- tetragonal magnesium difluoride, As<sub>Mg</sub> defect: r2SCAN Bader charge on As for defect charge state q = +1 2.09 e, Bader charge on As for defect charge state q = 0 1.46 e, Bader charge on As for defect charge state q = -1 0.76 e, Bader charge on As for defect charge state q = -2 0.03 e, Bader charge on As for defect charge state q = -3 -0.70 e
- unsupported (111) nanosheet comprising 5 cationic layers of orthorhombic Pca21-Hf<sub>0.5</sub>Zr<sub>0.5</sub>O<sub>2</sub>, polar axis c, Hf and Zr in alternate planes, with 1 × (O replaced by N on the positive face and H⁺ added on the negative face) per 45 Å² cell: r2SCAN+rVV10 (remark: not checked against measurements) mean M–(μ_2-O) bond distance on the face with negative bound charge 2.00 angstrom, average partial charge (Bader) of O with cation coordination number 2 at the negative polar surface -1.27 e, mean M–(μ_3-O) bond distance on the face with negative bound charge 2.15 angstrom, average partial charge (Bader) of O with cation coordination number 3 at the negative polar surface -1.34 e, mean M–(μ_4-O) bond distance on the face with negative bound charge 2.18 angstrom, average partial charge (Bader) of O with cation coordination number 4 at the negative polar surface -1.33 e
- GaSb (gallium(III) antimonide), Ta<sub>i</sub> defect: r2SCAN+rVV10 Bader charge on Ta for defect charge state q = +2 0.91 e, Bader charge on Ta for defect charge state q = 0 0.79 e
- a-Ga<sub>2</sub>O<sub>3</sub>, O atom (bonded to 3 Ga; 3.66 Å from the defect) at interstitial H (charge -1; as H on metal; nearest metals Ga at 1.6 Å, Ga at 1.9 Å, Ga at 2.8 Å, Ga at 2.9 Å and Ga at 2.9 Å): r2SCAN (remark: such values missed their lab check; a learned potential made the glass; usually not the lowest form at this charge) ¹⁷O C_Q 5.54 MHz, EFG asymmetry parameter η 0.42
- Ni1 Sc2 (Fd-3m, no. 227), DFT-r2SCAN optimised crystal structure: LAK + Boltzmann transport with a constant mean free path (remark: the same calculation in r2SCAN missed its lab check) ordinary R<sub>H</sub> (295 K, B → 0) 1.46 ×10⁻¹⁰ m³/C
- initially clean Pt(111) after adsorption of 3.7 O atoms per nm², cell area 0.80 nm²: r2SCAN+rVV10 (remark: r2SCAN+rVV10's magnetism here may be an artefact) number of severed backbonds in the slab cell 0.0
- clean copper (111) surface, reaction Ru(EtCp)2 → Ru(EtCp)* + EtCp* (Ru(EtCp)2 = bis(ethylcyclopentadienyl)ruthenium) at a full inhibitor layer of iodoethane (bound by EtI → C2H5* + I*; 2.7 per nm²), 1.48 nm² slab cell, gas phase at 10 Pa: transition-state theory on optB88-vdW//r2SCAN+rVV10 (remark: not checked against measurements; a surface atom is drawn up, over an unknown barrier; from a constrained structure, not a true saddle; the final products' energy is unknown; with estimated vibrations) log10 of net reaction events per site per second at 150 °C, disregarding competing reactions -23.9, log10 of net reaction events per site per second at 250 °C, disregarding competing reactions -19.5, log10 of net reaction events per site per second at 350 °C, disregarding competing reactions -16.4
- hydroxyl-terminated bixbyite In<sub>2</sub>O<sub>3</sub>(111) (3.4 bridging OH nm⁻²) with an additional 2.3 HCl nm⁻² adsorbed, removal of one surface atom as InCl3(g), cell area 1.78 nm²: r2SCAN+rVV10 (remark: not checked against measurements; a rebuilt layer, which a real surface needn't reach; an upper bound) removal energy at the easiest site found, with any ligands taken from the surface 6.38 eV
- hexafluorobutadiene adsorbed on dried amorphous SiO2, with strained, exposed Si and 1.4 free OH per nm², not dissociated, surface concentration 0.69E14 cm-2: rev-vdW-DF2//r2SCAN+rVV10 (remark: the same calculation in r2SCAN+rVV10 missed its lab check; one small patch, and a learned potential made the glass; the surface is metastable, as it has a lower form; at best metastable, as a reacted form is lower in r2SCAN+rVV10) E<sub>ads</sub> (negative for stable adsorption) -0.45 eV
- [FeCl(OH)(H<sub>2</sub>O)<sub>4</sub>] dissolved in water, octahedron, 2S+1 = 5: B3LYP-D4/C-PCM with no outer waters Fe–Cl bond length 2.440 angstrom, iron–hydroxide bond length 1.951 angstrom, shortest Fe–O(aqua) bond length 2.253 angstrom, longest Fe–OH2 bond length 2.294 angstrom
- cleavage of the Si–O bond in Si(CH<sub>3</sub>)<sub>2</sub>(OH)-OH, a molecular model of low-k organosilicate glass, by aqueous HF, 3 additional explicit water molecules, 1 M etchant, associative mechanism: PBE0-D3(BJ)/SMD//B3LYP-D4 (remark: this method missed its lab check; the change with temperature is unreliable) common logarithm of the transition-state theory (TST) rate per bond per second in 1 molar etchant at 80 °C -1.5
- one sodium atom on an unsupported 1T-phase SnS<sub>2</sub> monolayer with one sulfur vacancy on the upper side: r2SCAN+rVV10 (remark: this method missed its lab check) −ΔE<sub>ads</sub> at the most stable site, relative to the free atom 2.77 eV, penetration transition-state energy vs. free atom -0.70 eV, adsorption energy at the most stable site relative to bulk Na, negative if more stable than the bulk -1.64 eV, E<sub>f</sub> of the penetration transition state (μ_Na = bulk Na) 0.43 eV, energy of the lowest-energy site referenced to the adatom on the pristine sheet -0.40 eV, saddle-point energy for permeation through the sheet, relative to an adatom on the pristine sheet 1.67 eV
- MgO (magnesia), B<sub>Mg</sub>–H<sub>i</sub> pair, charge +2, Cs symmetry, local vibrational mode: the 2nd highest of 7, mainly a stretch of O-B: r2SCAN KE(defect B)/KE(mode) 0.72, highest single-atom kinetic energy fraction of the mode among 3 O neighbors at 1.40 Å from the defect B atom 0.15, fraction of the mode's kinetic energy on an O atom 1.40 Å from the defect's B (2nd largest fraction among 3 such atoms) 0.03, KE(defect H)/KE(mode) 0.03, fraction of the mode's kinetic energy on an O atom 1.40 Å from the defect's B (3rd largest fraction among 3 such atoms) 0.03, angle between ⟨111⟩ and the displacement of the defect B atom 24 deg
- La atom inserted into amorphous SiO<sub>2</sub>, charge q = +3, E<sub>F</sub> − E<sub>VBM</sub> = E<sub>g</sub>/2, mean of the per-cell minimum-energy sites: r2SCAN+rVV10 on r2SCAN geometries (remark: not checked against measurements; a learned potential made the glass) heat of solution relative to bulk La -0.45 eV, formation energy with μ_La set to the energy of an isolated La atom -4.67 eV
- aqueous [Zn(C2H3N4)(H2O)5]⁺, octahedral, singlet, ligand bound by 1 ring N; ligand, in any protonation state: 3-amino-1,2,4-triazole: B3LYP-D4/C-PCM with no outer waters Zn–N(ring) bond length 2.047 angstrom, shortest Zn–O(aqua) bond length 2.134 angstrom, longest Zn–OH2 bond length 2.196 angstrom
- adsorbate-free W(110), O atom (bonded to C and Si, and to W of the surface) of intact adsorbed SiMe3(OMe), 0.88 nm⁻² coverage: PBEsol ΔSCF on r2SCAN+rVV10 geometries (remark: not checked against measurements) core-level O 1s binding-energy shift (relative to O bonded to C and Si in gaseous SiMe3(OMe), after adding the adsorbate-free surface's work function) 0.28 eV
- Au_3 on bare Ge(100)-p(2×2) with tilted (buckled) dimers, unreacted adsorbed state: PBEsol (remark: the same calculation in r2SCAN+rVV10 missed its lab check; may include a change of the surface itself; an atom lies within the surface; rests on an intact structure that is metastable against reacting with the surface) energy of the heaped or upright form less the flat-lying form 0.65 eV
- atomic H adsorbed on Al/Ni-terminated NiAl(110) precovered with 8.5 CH3 per nm², A = 0.94 nm²: RPBE//rev-vdW-DF2 (remark: the same calculation in rev-vdW-DF2 missed its lab check on clean surfaces) ΔE<sub>f</sub> (vs. H<sub>2</sub>(g)) -0.05 eV, ΔE<sub>ads</sub> relative to the clean surface (positive = weaker adsorption) 0.13 eV
- MoOF<sub>3</sub>(a) → MoOF<sub>2</sub>(a) + F(a) on the Mo(111) facet: harmonic transition-state theory on rev-vdW-DF2 (remark: this method missed its lab check on barriers; no saddle was found on the path) log10 of the backward rate constant in site⁻¹ s⁻¹ at 300 °C and unit coverages 8.1
- Ru(CO)<sub>2</sub>(NH<sub>3</sub>)⁻(g) → Ru(CO)(NH<sub>3</sub>)⁻(g) + CO(g): ωB97M-V//ωB97X-D3(BJ) (remark: not checked against measurements) dissociation energy at 0 K 1.59 eV
- wurtzite Al<sub>0.83</sub>Sc<sub>0.17</sub>N doped with 33.3% Ga on the cation sites, zero external stress, random alloy modelled by one Al<sub>24</sub>Ga<sub>16</sub>Sc<sub>8</sub>N<sub>48</sub> SQS: LDA static dielectric tensor component ε<sub>11</sub> = ε<sub>22</sub> at constant strain (3 ∥ c) 9.53, low-frequency dielectric constant for E ∥ c, clamped cell 11.44
- an isolated pair of neutral N and Na atoms, lowest electronic state found, relative to the separate atoms: scalar-relativistic r2SCAN (remark: not checked against measurements) interaction potential at an internuclear distance of 0.07 Å 10036.0 eV, interaction potential at an internuclear distance of 0.1 Å 5970.1 eV, interaction potential at an internuclear distance of 0.125 Å 4187.9 eV, interaction potential at an internuclear distance of 0.15 Å 3081.7 eV, interaction potential at an internuclear distance of 0.2 Å 1860.3 eV, interaction potential at an internuclear distance of 0.25 Å 1229.2 eV
- amorphous In-Ga-Zn oxide (In:Ga:Zn = 3:1:2), Zn atom (bonded to 4 O; 2.67 Å from the defect) at interstitial H (charge -1; as H on metal; nearest metals Zn at 1.6 Å, In at 2.1 Å, Zn at 2.6 Å, Zn at 2.7 Å and Zn at 3.1 Å): r2SCAN (remark: not checked against measurements; a learned potential made the glass; usually not the lowest form at this charge; without the cell's charged background, about 0.2 eV higher per unit of positive charge; with the core hole its sign may differ) initial-state Zn 1s core-level binding energy shift relative to the Zn average in the defect-free film -0.10 eV, initial-state Zn 1s core-level shift (CLS) from the same atom's binding energy in the pristine structure -0.02 eV
- wurtzite ZnO (P63mc), Co on Zn's site, charge 0, spin 3/2, about C3v symmetry, nucleus: Co with 4 O at 1.97 to 1.99 Å, part of the defect and with the most spin: r2SCAN on HSE06 geometries (remark: transition-metal guests' couplings missed their lab check; the orbital term is left out, and may be large; in a test radical the isotropic part was over 25% off the all-electron value) ⁵⁹Co Fermi contact coupling constant -125 MHz, ⁵⁹Co dipolar hyperfine term A<sub>dip</sub> (A<sub>∥</sub> = A<sub>iso</sub> + 2A_dip) -3.31 MHz
- pristine am-InGaZnO<sub>4</sub> surface, C atom (bonded to O and Mo; one of 6 alike) of intact adsorbed Mo(CO)6, 0.86 nm⁻² coverage: PBEsol ΔSCF on r2SCAN+rVV10 geometries (remark: not checked against measurements; one small patch, and a learned potential made the glass) core-level C 1s binding-energy shift (relative to C bonded to O and Mo in gaseous hexacarbonylmolybdenum) -0.30 eV
- Si(111) with one H on each top Si atom, etch step (*Si)SiH3 + HF(g) → *SiH + SiH3F(g) (HF breaking the last Si-Si back bond), cell area 1.15 nm²: transition-state theory on ωB97M-V//r2SCAN+rVV10 with a CCSD(T) cluster correction (remark: r2SCAN+rVV10 missed its lab check on barriers) log10 of the rate per vacant site in s⁻¹ for barrier crossing from the gas phase, 1 Torr and 25 °C -24.2, log10 of the rate per vacant site in s⁻¹ for barrier crossing from the gas phase, 1 Torr and 250 °C -12.7, log10 of the rate per vacant site in s⁻¹ for barrier crossing from the gas phase, 1 Torr and 600 °C -6.5
- a free-standing (100) film of 6 cation layers cut from brookite (Pbca) TiO2, indexed on a 9.2 × 5.4 × 5.1 Å cell, with 1 × (O replaced by NH) on each face per 28 Å² cell: r2SCAN on r2SCAN+rVV10 geometries (remark: not checked against measurements; these methods wrongly put other TiO2 phases below rutile) energy relative to the bulk rutile (P42/mnm) phase and free NH3 and H2O at 0 K 504.9 meV per cation, ΔE<sub>bulk</sub> of the parent crystal vs. rutile (P42/mnm) -28.7 meV per cation
- S substituting for Si at the Σ11 (113)[1-10] symmetric tilt grain boundary in fluorite CoSi2, 1.07 solute atoms per nm²: r2SCAN smallest distance between an sulfur atom and any cobalt atom 2.15 angstrom, smallest distance between an sulfur atom and any silicon atom 2.17 angstrom, expansion normal to the boundary relative to the clean boundary -0.01 angstrom
- a-InZnO (In:Zn = 1:1), O atom (bonded to 3 In and 1 Zn at 1.98 to 2.24 Å), defect-free quenched configuration #1: HSE06 on r2SCAN geometries (remark: such values missed their lab check; a learned potential made the glass; the sign means little, as η is near 1) ¹⁷O C_Q -2.25 MHz
- H<sub>3</sub>PO<sub>4</sub>-facilitated splitting of the Si–N linkage of Si(NH<sub>2</sub>)F<sub>2</sub>-N(SiH<sub>3</sub>)<sub>2</sub> (a molecular model of silicon nitride) by water in aqueous media, 3 additional explicit water molecules, 1 M etchant, associative mechanism: LC-ωPBE-D3(BJ)/SMD//B3LYP-D4 (remark: this method missed its lab check) Gibbs energy change ΔG for forming the prereaction complex from the separated reactants at 25 °C 37.3 kJ/mol, ΔG for forming the first intermediate, an adduct, from the separate reactants at 25 °C 7.3 kJ/mol, relative free energy at 25 °C of the adduct formed as the second intermediate, with the sum of the isolated reactants set to zero -19.3 kJ/mol, G(TS3, Si-O forming) − G(separated reactants) at 25 °C -2.7 kJ/mol, ΔG(separated reactants → adduct IM3) at 25 °C -33.3 kJ/mol, relative Gibbs free energy of transition state 4 at 25 °C (Si–O bond cleavage and H transfer, separated reactants = 0) -2.3 kJ/mol
- gaseous BHF2, 10 Pa in 100 Pa of N2: unimolecular rate theory on PBE0-D3(BJ) (remark: the same calculation in ωB97M-V missed its lab check on main-group rates) base-10 logarithm of the total one-step unimolecular dissociation rate in s⁻¹ at 100 °C -46.6, base-10 logarithm of the total one-step unimolecular dissociation rate in s⁻¹ at 200 °C -34.3, base-10 logarithm of the total one-step unimolecular dissociation rate in s⁻¹ at 300 °C -26.2, base-10 logarithm of the total one-step unimolecular dissociation rate in s⁻¹ at 400 °C -20.6
- the reaction Rh(CH3CH(CH2)CH3)F2* → Rh(CH3CH(CH2)CH3)F* + F* on Al/Rh-terminated RhAl(110): r2SCAN+rVV10//rev-vdW-DF2 (remark: the same calculation in rev-vdW-DF2 missed its lab check; further bonds break past the saddle) intrinsic activation energy of the surface step, from the adsorbed reactant 0.70 eV